DFT results

- monoclinic KYW (001), O termination above O and O, from the bulk band edges: HSE06 EA 3.42 eV
- ZnTiN2 (zinc titanium nitride) (Pna2_1), (110) surface, TiN termination above N, from the bulk band edges: HSE06 EA 2.01 eV
- CaMg3(CO3)4 (R32), (11-23) surface, ending in O over 2 O, O and Ca, from the bulk band edges: r2SCAN EA 1.26 eV
- CoTiO3 (cobalt(II) titanate) (R-3), (10-14) surface, O termination above 2 O, from the bulk band edges: r2SCAN+U EA 3.91 eV
- Ag4Bi2O5 (101) (Pnna), BiO termination above O, from the bulk band edges: HSE06 EA 2.75 eV
- Ag2MgF8 (001) (P2_1/c), F (out of AgF) termination above F, Ag (out of AgF), F, F, Mg, F, F, AgF, F, F, AgF and F, from the bulk band edges: HSE06 EA 7.98 eV
- MgZnO2 (11-20) (R-3m), MgZnO2 termination above MgZnO2, from the bulk band edges: HSE06 EA 1.78 eV
- LiGaAs2O7 (C2), (001) surface, ending in half a plane of LiGa over O, from the bulk band edges: r2SCAN EA 5.04 eV
- Sr3V2H2O5 (103) (Immm), half a plane of O termination above Sr, from the bulk band edges: HSE06 EA 1.57 eV
- MgZnTeSe (R3m), (10-14) surface, ending in Zn over TeSe, from the bulk band edges: HSE06 EA 3.05 eV
- Sr2Co(BO3)2 (001) (C2/m), Sr termination above 2 O, from the bulk band edges: r2SCAN+U EA 0.49 eV
- Ba2AlSbO6 (100) (Fm-3m), half a plane of Ba2O2 termination above AlSbO4, from the bulk band edges: r2SCAN EA 2.18 eV
- chalcopyrite zinc silicon arsenide (110), ZnSiAs2 termination above ZnSiAs2, from the bulk band edges: r2SCAN EA 3.76 eV
- ScAlTe3 (Ama2), (010) surface, ending in Te over Te and Al, from the bulk band edges: r2SCAN+rVV10 EA 4.42 eV
- ZnGa2VO6 (11-1) (C2/c), ZnO termination above Ga, from the bulk band edges: r2SCAN+U EA 4.97 eV
- SrTiO3 (Imma), (011) surface, ending in SrO (out of SrO2) over O, from the bulk band edges: HSE06 EA 2.46 eV; vs expt.: SrTiO3 (Pm-3m): electron affinity 3.9 eV
- Ba5Mo2N7 (P-1), (001) surface, ending in MoN over BaN, from the bulk band edges: r2SCAN EA 2.17 eV
- CuIn3P2S2 (001) (P-4m2), half a plane of Cu termination above S, from the bulk band edges: r2SCAN EA 4.87 eV
- SrGaAlTe4 (P4/nbm), (210) surface, ending in Te over Sr (out of SrGaAl), Te, Te, GaAl (out of SrGaAl) and Te, from the bulk band edges: HSE06 EA 3.23 eV
- Al2GeS (110) (I-42d), Al2GeS termination above Al2GeS, from the bulk band edges: HSE06 EA 3.74 eV
- double perovskite NaLa2IrO6 (010), O termination above O and La, from the bulk band edges: r2SCAN EA 4.32 eV
- SrCaN2 (C2/m), (31-1) surface, ending in Ca over Sr2N4, from the bulk band edges: HSE06 EA 1.75 eV
- NbP2S8 (101) (P-4n2), S (out of PS) termination above P, from the bulk band edges: r2SCAN EA 4.02 eV
- AgBiS2 (silver bismuth disulfide) (R-3m), (10-14) surface, AgBiS2 termination above AgBiS2, from the bulk band edges: HSE06 EA 3.62 eV